DFT results

a single Pt adatom at a B step (with a triangular microfacet) of Zr(0001) / r2SCAN+rVV10 (remark: this method missed its lab check on barriers; the slab's magnetism may be an artefact) / terrace migration energy for hopping, upper terrace 0.278 eV / step-edge diffusion barrier (hopping along the step's foot) 0.168 eV / Ea for step descent by hopping (initial state at the upper step edge) 1.491 eV / ΔEES for the hopping mechanism, ETS(descent) − ETS(terrace) 1.144 eV / exchange barrier for interlayer transport down the step, measured from the upper-edge site 0.455 eV / additional step-edge barrier for exchange descent, taken as descent saddle energy minus terrace saddle energy 0.109 eV
anion-site S-doped P21/c monoclinic ZrO2 at 6.25% of anion sites, fully relaxed Zr32O60S4 supercell / LDA (remark: not checked against measurements) / calculated band gap (counting any defect levels) 2.04 eV
aqueous conversion of [Ga(C5H10NO2S)(H2O)4]²⁺ (octahedral, singlet, ligand bound by 1 amine N and 1 carboxyl O) to [Ga(C5H11NO2S)(OH)(H2O)4]²⁺ (octahedral, singlet, ligand bound by 1 carboxyl O, protonated at amine N), balanced by liquid water; ligand, in any protonation state: L-methioninate / LC-ωPBE-D3(BJ)/SMD//B3LYP-D4 with no outer waters (remark: not checked against measurements) / standard-state Gibbs free energy change (25 °C) 18.3 kJ/mol
NiSi2 [Fm-3m], C at a vacancy of Ni near Ni on Si's site / RPBE + defect scattering theory (remark: not checked against measurements; the real crystal may never be dilute in its defects; may depend on the cell's size) / residual resistivity increase per at.% of defects, dilute limit 36.2 μΩ cm per at.%
Ru(0001) with no preadsorbed species, band of the rock of CH3 bonded to N (the highest in wavenumber of 3 such; one mode per cell) at the reacting site before the step NMe2* → MeN=CH2* + H* (earlier: NMe2 is adsorbed alone), simulation cell of 1.0 nm² / r2SCAN+rVV10 / proportion of the band due to the named motion 73 %
amorphous In-Ga mixed oxide with a molar In-to-Ga ratio of 2:1, O atom (of those within 4 Å) whose 1s level changes most at an O vacancy (charge +2) / r2SCAN with half a core hole (remark: such values missed their lab check; a learned potential made the glass; some sites aren't minima in HSE06; some sites include a lasting rearrangement of the glass) / site-averaged O K-edge XANES onset energy (35 sites, 0.25 Mb cross-section criterion, 1 eV broadening, energy scale aligned with the measured ZnO peak) 531.61 eV / 35-site minimum of the O K-shell photoabsorption threshold Eth (0.25 Mb crossing, 1 eV smearing, calibrated to the experimental ZnO peak position) 530.58 eV / upper end of the range of oxygen K-edge onsets across 35 sites (defined at 0.25 Mb, 1 eV spectral broadening, energy axis calibrated with the measured ZnO peak) 532.58 eV / site-to-site variation in the oxygen K-edge onset (1σ, 35 sites) 0.56 eV / site-averaged oxygen K-edge X-ray absorption onset for the 11 atoms bound to 2 indium and 1 gallium (taken at 0.25 Mb after 1 eV broadening and calibration to the experimental peak of ZnO) 531.47 eV / site-averaged oxygen K-edge X-ray absorption onset for the 7 atoms bound to 2 indium and 2 gallium (taken at 0.25 Mb after 1 eV broadening and calibration to the experimental peak of ZnO) 531.92 eV
AlAs (F-43m) with C on 6.25% of the Al sites (1.4×10²¹ cm⁻³), periodic array of neutral dopants, at the undoped r2SCAN lattice, no spin-orbit coupling / LAK on r2SCAN geometries (remark: not checked against measurements) / net magnetic moment per dopant 0.93 μB / C magnetic moment 0.12 μB / magnetization on the sites adjacent to C 0.19 μB
near-interface O interstitial in the o-Hf0.5Zr0.5O2(100)/a-SiO2 stack, 0.5 Å past interface 2 into the amorphous SiO2, for q = 0 bound to 1 O + 1 Zr, for q = -2 bound to 1 Hf + 1 Si + 1 Zr / HSE06 (remark: one site in one model) / total spin magnetic moment (q = 0) 0.00 μB / d_min of the O atom (bond to O, q = 0) 1.461 Å / q_IAO(O), charge state 0 -0.41 e
bixbyite In2O3 [Ia-3], Tc on In's site, on the In site with 6 O neighbours at a mean 2.18 Å, net spin 2 μB at charge +2 and 3 μB at charge +1, in a metastable form at charge +2 / DD-r2SCAN + one-dimensional multiphonon theory with HSE06 coupling (remark: other routes probably dominate; depends on where the coupling is taken; such values missed their lab check badly, and real capture can be far faster) / electron trapping cross-section at 300 K, direct multiphonon mechanism, trap charge +2 before capture 1.8e-20 cm²
beta-Ga2O3, (Ti_Ga–H_i) defect complex, charge +1, spin 1/2, on the Ga site with 6 O at a mean 2.00 Å, about C1 symmetry, nucleus: H with 1 O at 0.98 Å, part of the defect, 2.86 Å from the atom with the most spin / HSE06 / A_iso(¹H) 0.59 MHz / electron–nuclear dipolar coupling A_dip of ¹H (A∥ = A_iso + 2A_dip) 3.25 MHz / net unpaired spin inside the atomic Voronoi polyhedron 0.001 electrons
the gas-phase protolysis SiF2(CH3)(N(CH3)2) + HF → SiF3N(CH3)2 + CH4 / ωB97X-D3(BJ) / molar reaction entropy ΔrS at T = 298 K and p = 1 bar -13.1 J/(mol K) / ΣZPE(products) − ΣZPE(reactants) 4.1 kJ/mol
HCHO* → CH2* + O* on EtCp-precovered Rh(111) (1.9 EtCp/nm²), A = 1.57 nm² / r2SCAN+rVV10//rev-vdW-DF2 (remark: the same calculation in rev-vdW-DF2 missed its lab check on clean surfaces' barriers; any barrier to entering the layer is left out; the slab's lower magnetic state isn't used) / transition-state level on the energy profile, with the gas-phase reactant as zero -0.14 eV
Al-on-Zn substitutional defect near the amorphous Al2O3/amorphous InGaZn4O7 heterointerface, interface 2, depth 2.4 Å into a-InGaZn4O7, 4 oxygen neighbors / HISS (remark: one site in one model; shallow levels aren't counted) / equilibrium charge state over the entire bandgap of amorphous InGaZn4O7 1 e
F-covered Si(111) at 2.6 F atoms/nm², starting from the clean (2×2) reconstruction with adatoms and rest atoms, reaction HF(g) → F(surface) + 1/2 H2(g), cell area 1.53 nm² / HSE06//r2SCAN+rVV10 (remark: r2SCAN+rVV10 missed its lab check on metals; a rebuilt layer, which a real surface needn't reach) / integral reaction energy at this coverage, averaged from zero coverage -2.00 eV
bare AlN (10-10) surface, reaction B(C2H5)3(g) → B(C2H5)2* + C2H5* (dissociative adsorption; B(C2H5)2 goes to the N atom and C2H5 to the Al atom) at two top atoms that face each other across a trough (bare Al and bare N), simulation cell of area 1.23 nm² / rev-vdW-DF2//r2SCAN+rVV10 (remark: not checked against measurements) / E(pre-reaction complex) − E(surface) − E(gas-phase reactant) -1.80 eV / reaction energy ΔE (separated reactants → product) -1.73 eV
monolayer H-MoTe2 on a polar α-In2Se3-type Ga2Te3 monolayer, 2×2 on √3×√3 cells, rotated by 30°, the polar layer strained to fit, the polar layer's dipole away from H-MoTe2, which lies on its sixfold side / optB86b-vdW (remark: not checked against measurements; rough, as the gap is nearly or fully closed) / valence band offset (H-MoTe2's edge minus the polar layer's) -0.060 eV / valence band edge of H-MoTe2 relative to the vacuum below the polar layer -4.446 eV / conduction band offset (H-MoTe2's edge minus the polar layer's) 1.054 eV / conduction band edge of H-MoTe2 relative to the vacuum below the polar layer -3.271 eV